Simulation summary

At the r²SCAN level, Ta4Fe5Ge (P4/mmm, no. 123) shows an atomic volume of 14.2 Å³/atom. At the r²SCAN level, Li5PO (P4/mmm, no. 123) shows an atomic volume of 10.9 Å³/atom. According to PBEsol, ScTiHfN (P-3m1, no. 164) has a K0 of 127 GPa. According to r²SCAN, HfNbSi4C6 (Cm, no. 8) has a ⟨d⟩ from the Nb site to its 4 NNs of 2.099 angstrom. At the WC level, RuNiPtTi (F-43m) shows a density of states N(E) averaged over approximately EF ± 0.2 eV of 1.489 states/eV per atom, an average vF of 1.761 10⁵ m/s, a spin polarisation of the electronic states near the Fermi level of 0.07 % and a largest local spin magnetic moment μ_spin of 0.441 Bohr magnetons. At the PBE0 level, ScZrNO2 (I212121) shows a calculated minimum direct energy gap of 4.572 eV. At the PBEsol+SOC level, Mn2Ta2CSi2 (I4/mmm, no. 139) shows a magnetic moment of 0.19 Bohr magnetons per atom. At the PET-MAD-S 1.6 (machine-learned potential) level, InNbCN (P-6m2, no. 187) shows a single-crystal elastic constant C44 of 77.07 GPa, a Voigt-Reuss-Hill Poisson ratio ν_VRH of 0.294, an isotropic aggregate VP of 6.800 km s⁻¹, a vt (polycrystal) of 3.672 km s⁻¹ and a Debye characteristic temperature from elastic data of 533.8 K.